O8PdS2 (#12) | r2SCAN + spin-orbit coupling | valence-band spin-splitting energy: 0.00 meV | spin-splitting parameter α of the valence band: 0.00 eV Å | magnitude of the conduction-band spin splitting: 0.00 meV | conduction-band spin-splitting coefficient α: 0.00 eV Å
O7Pa2Rb2Sr (#139) | r2SCAN + spin-orbit coupling | valence-band spin-splitting energy: 0.00 meV | spin-splitting parameter α of the valence band: 0.00 eV Å | magnitude of the conduction-band spin splitting: 0.00 meV | conduction-band spin-splitting coefficient α: 0.00 eV Å
CsF4Ga (#123) | r2SCAN + spin-orbit coupling | valence-band spin-splitting energy: 0.00 meV | spin-splitting parameter α of the valence band: 0.00 eV Å | magnitude of the conduction-band spin splitting: 0.00 meV | conduction-band spin-splitting coefficient α: 0.00 eV Å
CeFO4V (#12) | r2SCAN + spin-orbit coupling | valence-band spin-splitting energy: 0.00 meV | spin-splitting parameter α of the valence band: 0.00 eV Å | magnitude of the conduction-band spin splitting: 0.00 meV | conduction-band spin-splitting coefficient α: 0.00 eV Å
BiLi4Se8Y3 (#166) | r2SCAN + spin-orbit coupling | valence-band spin-splitting energy: 0.00 meV | spin-splitting parameter α of the valence band: 0.00 eV Å | magnitude of the conduction-band spin splitting: 0.00 meV | conduction-band spin-splitting coefficient α: 0.00 eV Å
Li2N6NaNb3 (#12) | r2SCAN + spin-orbit coupling | valence-band spin-splitting energy: 0.00 meV | spin-splitting parameter α of the valence band: 0.00 eV Å | magnitude of the conduction-band spin splitting: 0.00 meV | conduction-band spin-splitting coefficient α: 0.00 eV Å
SrSn2Cl6·5H2O (#15) | r2SCAN + spin-orbit coupling | valence-band spin-splitting energy: 0.00 meV | spin-splitting parameter α of the valence band: 0.00 eV Å | magnitude of the conduction-band spin splitting: 0.00 meV | conduction-band spin-splitting coefficient α: 0.00 eV Å
Cd2GeO4 (#70) | r2SCAN + spin-orbit coupling | valence-band spin-splitting energy: 0.00 meV | spin-splitting parameter α of the valence band: 0.00 eV Å | magnitude of the conduction-band spin splitting: 0.00 meV | conduction-band spin-splitting coefficient α: 0.00 eV Å